Computed values

At the PBE0 level, Mg on Hf's site next to Nb on Hf's site in monoclinic HfO2 [P21/c] (remark: the host may rearrange around Mg_Hf–Nb_Hf(+1)) shows a (+1/−1) charge transition level above the VBM of 1.50 eV.
According to r²SCAN+rVV10, monoclinic TiIrTe4 [P2/m, no. 10] has an E_exf of 20.7 meV Å⁻², an E_exfoliation of 82 meV per atom, an exfoliation energy from a more stable stacking of 21.9 meV Å⁻², a density of states D(EF) of the free-standing layer of 0.45 per eV per atom and a monolayer WF of 4.84 eV.
At the r²SCAN+rVV10 with HSE06 band edges level, sulfur replacing phosphorus in rocksalt LaP [Fm-3m, no. 225] (under the most favorable growth conditions for the defect) (remark: Its formation energy is below zero at every Fermi level, so either the crystal takes up this defect in bulk, or a competing phase that would limit it isn't listed) shows an energy of defect formation with the Fermi level at the gap centre of -0.51 eV.
According to HSE06 hybrid DFT, Ga on Si's site next to interstitial O in 4H-SiC [P63mc] has a binding energy (positive means attraction) for (Ga_{Si}–O_{i})^+1 from Ga_{Si}^0 + O_{i}^+1 of 1.28 eV, a binding energy (positive means attraction) for (Ga_{Si}–O_{i})^0 from Ga_{Si}^-1 + O_{i}^+1 of 0.94 eV, a binding energy (positive means attraction) for (Ga_{Si}–O_{i})^-1 from Ga_{Si}^-1 + O_{i}^0 of -0.25 eV and a binding energy (positive means attraction) for (Ga_{Si}–O_{i})^-3 from Ga_{Si}^-1 + O_{i}^-2 of -0.92 eV.
According to r²SCAN with HSE06 band edges, nitrogen replacing oxygen in tetragonal Mg3ZnO4 [P4/mmm, no. 123] (Wyckoff 1d, x = 0.5, y = 0.5, z = 0.5) has an unpaired electron number in the q = +1 state of 2, an unpaired electron number in the q = 0 state of 1 and an unpaired electron number in the q = -1 state of 0.00.
At the r2SCAN meta-GGA level, the (105) face of tetragonal Sr3Al2O6 [I4/mmm, no. 139] (terminated by O over O) shows an O surface-atom displacement along the outward normal, referenced to the slab center of -0.37 Å.
According to HSE06 hybrid DFT, the platinum vacancy in monoclinic Pt2SnS6 [C2/m, no. 12] has a (+2/+1) charge transition level above the VBM of 0.33 eV, a (+2/+1) charge transition level below the CBM of 1.60 eV, a (+1/0) charge transition level above the VBM of 0.58 eV, a (+1/0) charge transition level below the CBM of 1.35 eV, a (0/−2) charge transition level above the VBM of 1.61 eV and a (0/−2) charge transition level below the CBM of 0.32 eV.
At the r²SCAN+rVV10 level, the (10-1) face of triclinic Cs(C2HO4)(C2H2O4)·2H2O [P-1, no. 2] (terminated by O over 2 H, from the bulk band edges) shows an E_vac − E_CBM of 3.08 eV.